compound, symmetry, functional, volume [Å^3/atom]
HfTaAu, P4/nmm, r²SCAN, 18.9